Computed values

* Si-N cleavage reaction in silicon nitride wet etching by aqueous OH⁻ (model cluster Si(NHSiH₃)(NH₂)₂-NH₂), 1 M etchant, 3 more waters treated explicitly, associative channel: DLPNO-CCSD(T)/CBS//B3LYP-D4 plus ωB97M-V/SMD solvation (remark: this method missed its lab check; in ωB97M-V/SMD it lies below a neighboring minimum, so is no barrier from that side) Gibbs energy of the third transition state relative to the separated reactants (Si-N breaks, 25 °C) 22.7 kJ/mol
* cleavage of the Si–O bond in the Sn silicate model cluster Si(OH)₃-OSn(OH)₃ by aqueous H₃PO₄, 1 M etchant, 3 more waters treated explicitly, associative channel: r2SCAN-D4/SMD//B3LYP-D4 (remark: this method missed its lab check; in ωB97M-V/SMD it lies below a neighboring minimum, so is no barrier from that side; includes the metal's uptake of water; the metal may hold too few waters; forms with a further bridge, which can be much lower, were left out) Gibbs energy of the third transition state relative to the separated reactants (H transfer, 25 °C) -8.4 kJ/mol, Gibbs energy of the fourth transition state relative to the separated reactants (H transfer, 25 °C) -11.1 kJ/mol, Gibbs energy of the fifth transition state relative to the separated reactants (Si-O breaks, 25 °C) -4.8 kJ/mol
* W-O cleavage by aqueous acetic acid in a WO₂(OH)-OWO₂OH cluster representing WO₃, 1 M etchant, 3 more waters treated explicitly, bond from the metal to the incoming group forms first: LC-ωPBE-D3(BJ)/SMD//B3LYP-D4 (remark: this method missed its lab check; no saddle was found, so a constrained structure stands in for it; includes the metal's uptake of water; the metal may hold too few waters; forms with a further bridge, which can be much lower, were left out) Gibbs energy of the third transition state relative to the separated reactants (W-O breaks, 25 °C) 16.7 kJ/mol
* aqueous cleavage of the Ge-O bond of GeH(GeH3)2-OH (a cluster model of germanium) by HF2⁻, 1 M etchant, 3 more waters treated explicitly, associative channel: r2SCAN-D4/SMD//B3LYP-D4 (remark: this method missed its lab check; no saddle was found, so a constrained structure stands in for it) Gibbs energy of the third transition state relative to the separated reactants (Ge-O breaks, 25 °C) 28.4 kJ/mol
* the aqueous cleavage of the Si-O bond of Si(CH3)(OH)2-OH (a cluster model of a low-k organosilicate) by HF2⁻, 3 further explicit waters, etchant at 1 mol/L, associative path: r2SCAN-D4/SMD//B3LYP-D4 (remark: this method missed its lab check) Gibbs energy of the third transition state relative to the separated reactants (Si-O breaks, 25 °C) 35.7 kJ/mol, Gibbs energy of the product complex relative to the separated reactants (25 °C) -4.6 kJ/mol
* GeH₂(OH)-SGeH₃ + H₂O₂ reaction in water (Ge–S bond oxidation, cluster model of GeS₂), microsolvated by 3 additional H2O, c(etchant) = 1 mol/L, oxidation in multiple steps: PBE0-D3(BJ)/SMD//B3LYP-D4 (remark: this method missed its lab check; no saddle was found, so a constrained structure stands in for it) Gibbs energy of the third transition state relative to the separated reactants (Ge-O forms, 25 °C) -100.8 kJ/mol
* cleavage of the Ga–As bond by HCl in water for the GaCl₂(H₂O)-AsH₂ cluster model of GaAs, with 3 extra waters treated explicitly, 1 mol L⁻¹ preassembled etchant, metal first coordinates the incoming group: LC-ωPBE-D3(BJ)/SMD//B3LYP-D4 (remark: this method missed its lab check; in ωB97M-V/SMD it lies below a neighboring minimum, so is no barrier from that side; includes the metal's uptake of water; the metal may hold too few waters) Gibbs energy of the third transition state relative to the separated reactants (Ga-As breaks, 25 °C) -9.2 kJ/mol
* cleavage of the Si–Ge bond by HF in water for the Si(GeH₃)F₂-GeH₃ cluster model of SiGe, 1 M etchant, 3 more waters treated explicitly, associative channel: LC-ωPBE-D3(BJ)/SMD//B3LYP-D4 (remark: this method missed its lab check; in ωB97M-V/SMD it lies below a neighboring minimum, so is no barrier from that side) Gibbs energy of the third transition state relative to the separated reactants (2 H transfers, 25 °C) 73.7 kJ/mol
* the aqueous cleavage of the Si-O bond of SiH2(SiH3)-OH (a cluster model of silicon) by HF, 3 further explicit waters, etchant at 1 mol/L, associative path: DLPNO-CCSD(T)/CBS//B3LYP-D4 plus ωB97M-V/SMD solvation (remark: this method missed its lab check; no saddle was found, so a constrained structure stands in for it) Gibbs energy of the third transition state relative to the separated reactants (Si-O breaks, 25 °C) 12.3 kJ/mol
* H₃PO₄-assisted attack of water on Si(OH)₃-OSn(OH)₃ (a cluster representing tin silicate) that breaks the Si–O bond in aqueous solution, 1 M etchant, 3 more waters treated explicitly, associative channel: LC-ωPBE-D3(BJ)/SMD//B3LYP-D4 (remark: this method missed its lab check; in ωB97M-V/SMD it lies below a neighboring minimum, so is no barrier from that side; includes the metal's uptake of water; the metal may hold too few waters; forms with a further bridge, which can be much lower, were left out) Gibbs energy of the third transition state relative to the separated reactants (H transfer, 25 °C) 6.4 kJ/mol
* breaking of the silicon-silicon bond in Si(OH)₂F-SiH₃ (a molecular model of silicon) by the F⁻ ion in water, 1 M etchant, 3 more waters treated explicitly, associative channel: ωB97M-V/C-PCM//B3LYP-D4 (remark: this method missed its lab check; in ωB97M-V/SMD it lies below a neighboring minimum, so is no barrier from that side) Gibbs energy of the third transition state relative to the separated reactants (H transfer, 25 °C) 20.0 kJ/mol
* aqueous cleavage of the Si-O bond of Si(OH)3-OSiH3 (a cluster model of SiO2) by water (helped by acetic acid), 1 M etchant, 3 more waters treated explicitly, associative channel: r2SCAN-D4/SMD//B3LYP-D4 (remark: this method missed its lab check; in ωB97M-V/SMD it lies below a neighboring minimum, so is no barrier from that side) Gibbs energy of the third transition state relative to the separated reactants (H transfer, 25 °C) 62.8 kJ/mol
* aqueous cleavage of the Sb-O bond of Sb(OH)2-OSb(OH)2 (a cluster model of the native oxide of a III-V compound of Sb) by HCl, 1 M pre-complexed etchant, +3 explicit H2O, associative route: r2SCAN-D4/SMD//B3LYP-D4 (remark: this method missed its lab check; no saddle was found, so a constrained structure stands in for it) Gibbs energy of the third transition state relative to the separated reactants (Sb-O breaks, 25 °C) -0.9 kJ/mol
* Si-N cleavage reaction in silicon nitride wet etching by aqueous NH₂O⁻ (model cluster Si(OH)₃-NHSiH₃), 1 M etchant, 3 more waters treated explicitly, associative channel: LC-ωPBE-D3(BJ)/SMD//B3LYP-D4 (remark: this method missed its lab check; in ωB97M-V/SMD it lies below a neighboring minimum, so is no barrier from that side) Gibbs energy of the third transition state relative to the separated reactants (Si-N breaks and H transfer, 25 °C) 31.5 kJ/mol
* aqueous cleavage of the Si-H bond of Si(AsH2)(SiH3)(OH)-H (a cluster model of silicon with arsenic) by OH⁻, 1 M etchant, 3 more waters treated explicitly, associative channel: ωB97M-V/SMD//B3LYP-D4 (remark: this method missed its lab check; in ωB97M-V/SMD it lies below a neighboring minimum, so is no barrier from that side) Gibbs energy of the third transition state relative to the separated reactants (H transfer, 25 °C) 19.5 kJ/mol
* breaking of the Si-O bond in a cluster model of SiO₂, SiF₃-OSi(OH)F₂, by HF with H₃O⁺ participation in the aqueous phase, 1 M pre-complexed etchant, +3 explicit H2O, associative route: LC-ωPBE-D3(BJ)/SMD//B3LYP-D4 (remark: this method missed its lab check; in ωB97M-V/SMD it lies below a neighboring minimum, so is no barrier from that side) Gibbs energy of the third transition state relative to the separated reactants (H transfer, 25 °C) 25.6 kJ/mol, Gibbs energy of the fourth transition state relative to the separated reactants (Si-O breaks, 25 °C) 38.7 kJ/mol